Simulation summary

crystal  space group  case  functional  remark  result
interstitial H near the interface of Si4O5N2 on Si(001)  -  0.5 Å into the amorphous Si4O5N2 from interface 1, bonded to 1 Si at charge +1, bonded to 1 Si at charge -1  TASK  one site in one model; includes a wider rearrangement of the stack; a lower state of another sort isn't counted; the H stays a proton, with its electrons on the stack's own atoms; not converged with the cell's size; the same calculation in HSE06 missed its lab check  effective U for charge state 0 -1.33 eV
pristine (0001) facet of Ru  -  ordered monolayer of the amine C4H11N (R-NH2 → RNH2*, R = butyl), packing density 4.54 molecules/nm², 2 per supercell  r2SCAN+rVV10 on rev-vdW-DF2 geometries  not checked against measurements  per-molecule reaction energy ΔE$_{r}$ (from the uncoated surface and gaseous reactant, ΔE$_{r}$ < 0 favorable) -1.38 eV; bare-substrate work function 5.16 eV
polar orthorhombic (Pca21) HfO2 with Mg on 6.25% of the cation sites and Ta on 12.5% of the cation sites  -  stress-free, one quasi-random Hf26Ta4Mg2O64 cell  r2SCAN+rVV10  -  effective number of nearest neighbors of Ta 6.5; mean bond length of tantalum atoms 2.040 Å; effective number of nearest neighbors of Hf 6.7; mean bond length of hafnium atoms 2.125 Å; effective number of nearest neighbors of Mg 6.1; mean bond length of magnesium atoms 2.143 Å
HfO$_{2}$($\bar{1}$11) (monoclinic, hydroxylated, 2.3 terminal OH nm⁻² + 2.3 bridging OH nm⁻²)  -  O atom (in C8H21HfN2O; bonded to H and Hf, and to Hf of the surface; donating an H bond to O) of the adsorbed product of the step O-Hf(NEt2)3* + H2O → O-Hf(NEt2)2(OH)* + HNEt2 (earlier: Hf(NEt2)4 binds at O-H and loses NEt2 as HNEt2), adsorption density 0.76 nm⁻²  HSE06 ΔSCF on r2SCAN+rVV10 geometries  not checked against measurements; the product may have lower forms  ΔBE(O 1s) vs. gas-phase H$_{2}$O (reference O bonded to 2 H) -3.19 eV
the gas-phase dissociative electron attachment e⁻ + dmp → (CH3)2NCH2CH2CH + H⁻  -  parent molecule: 3-dimethylaminopropyl radical  B2GP-PLYP-D3(BJ)//ωB97X-D3(BJ)  not checked against measurements; a ground state's spin is unsure  thermochemical reaction threshold ΔE(0 K) 4.05 eV
reaction Ni(CH2CHCH2)2(g) + H2(g) → Ni(s) + 2 CH3CHCH2(g)  -  -  ωB97M-V with measured sublimation enthalpies  this method missed its lab check  reaction enthalpy at 298 K -2.30 eV
amorphous form of InGaZnO$_{4}$  -  In atom (bonded to 5 O; 3.47 Å from the defect) at an O vacancy (charge 0; the missing O was bonded to 2 Ga and 1 Zn; nearest metals Ga at 1.1 Å, Zn at 2.1 Å, Ga at 2.8 Å, Ga at 3.0 Å and Ga at 3.2 Å)  r2SCAN  not checked against measurements; a learned potential made the glass; with the core hole its sign may differ  In 1s binding energy shift in the initial-state approximation, relative to the In mean in the pristine film -0.03 eV; change in the atom's initial-state In 1s binding energy on introducing the defect -0.19 eV
adlayer of acac on Sc/Si-terminated ScSi(010) (axes c < a < b)  -  1.6 nm² cell, acac: acetylacetonate  rev-vdW-DF2  not checked against measurements  adsorbate formation energy, averaged over all adsorbates at 0.6/nm², with respect to CH$_{4}$(g), H$_{2}$O(g) and H$_{2}$(g) 2.17 eV; adsorbate formation energy, averaged over all adsorbates at 2.5/nm², with respect to CH$_{4}$(g), H$_{2}$O(g) and H$_{2}$(g) 2.08 eV; adsorbate formation energy, averaged over all adsorbates at 3.1/nm², with respect to CH$_{4}$(g), H$_{2}$O(g) and H$_{2}$(g) 2.24 eV
the Σ9 (221)[1-10] symmetric tilt grain boundary in rock-salt TaC  -  -  r2SCAN  not checked against measurements  work of separation W$_{sep}$ to relaxed, clean crystal surfaces 4.95 J/m²; work of separation of the perfect crystal along the grain boundary planes 7.34 J/m²
TiAl  P4/mmm  free-standing 1.83 nm thick (001) film, indices of the four-atom cell, 9 atomic layers, both faces Al-terminated  r2SCAN  not checked against measurements  energy per atom relative to the bulk crystal at 0 K (excess atoms referenced to Al metal) 0.148 eV/atom; surface energy per nominal area at 0 K (excess atoms referenced to Al metal) 1.35 J/m²
substitutional Cu atom in the top layer of Mo(110)  -  -  BEEF-vdW on rescaled rev-vdW-DF2 geometries  the same calculation in rev-vdW-DF2 missed its lab check on pure metals  ΔE$_{sub}$ (Cu from Cu(s), Mo to Mo(s)) 0.08 eV; solute segregation energy (zero at the corresponding site 4.4 Å deep, negative where this site is more stable) -1.00 eV
Ti3O  P312  r2SCAN structure  HSE06  -  ballistic conductance per unit area across the (0001) plane 0.234 ×10¹⁵ S/m²; ballistic conductance per unit area across the (10$\bar{1}$0) plane 0.165 ×10¹⁵ S/m²; ballistic conductance per unit area across the (11$\bar{2}$0) plane 0.168 ×10¹⁵ S/m²; ballistic conductance per unit area across the (10$\bar{1}$1) plane 0.184 ×10¹⁵ S/m²
gaseous Mo(EtCp)2H  -  name: bis(ethylcyclopentadienyl)hydridomolybdenum  ωB97X-D3(BJ)  -  q$_{Hirshfeld}$(Mo) 0.36 e; Hirshfeld charge on each ethylcyclopentadienyl ligand -0.12 e; partial charge (Hirshfeld) of the lone H on central Mo -0.12 e; unpaired spin population on molybdenum from Hirshfeld analysis 0.85; Hirshfeld spin population on each ethylcyclopentadienyl ligand 0.08; Hirshfeld spin density on the terminal H of the central Mo atom 0.00
NH$_{2}$N* → NHN* + H* on N/Ti-terminated TiN(100)  -  -  rev-vdW-DF2  -  N-H bond length in the transition state (breaking bond) 1.34 Å; abs(ν$_{imag}$) at the TS, rigid slab 1444 cm⁻¹; Bader charge on the adsorbate in the transition state (net) -0.65 e; ZPE correction to the forward barrier -0.16 eV
bare Ir(111)  -  surface Ir atom (bonded to 9 Ir, and to O and C of the adsorbate; 0.1 Å above the adsorbate-free surface's top heavy atom) beside intact adsorbed CoCp(CO)2, coverage 0.98 per nm²  r2SCAN on r2SCAN+rVV10 geometries  partly dissociated, with a bond stretched by over 18%; at best metastable, as a reacted form is lower  net Bader charge of the iridium atom in the ground state 0.16 e; Bader charge of Ir with the core hole (hole charge included) 0.00 e
originally adsorbate-free Ge(100) with buckled dimer rows in p(2×2) order, with 7.8 F nm⁻² added by adsorption  -  removal of one surface atom as GeF4(g), cell area 1.28 nm²  rev-vdW-DF2//r2SCAN+rVV10  not checked against measurements; a rebuilt layer, which a real surface needn't reach; an upper bound  energy cost of removal at the easiest site found, with any ligands abstracted from the surface 2.49 eV